Calculated properties

Compound; Symmetry; System; Functional; Bulk elastic modulus [GPa]
ZnLiAs; F4̄3m; lattice parameters set to LiZnP values; DFT (LDA); 103
ZnCdSi2P3As; P1; -; DFT-PBEsol; 83
MgSnO3; R3c; -; DFT-PBEsol; 165
Cu₂InPd₃; P3̄m1; -; DFT-PBEsol; 154